DFT results

- Al2V2O7 in C2/c, (001) surface, 9.7 Å film: r2SCAN+D3(BJ)-ATM ionization potential (IP) 5.54 eV
- BaCu2In in No. 194: PBEsol density of states N(E) averaged over approximately EF ± 0.2 eV 0.573 states/eV per atom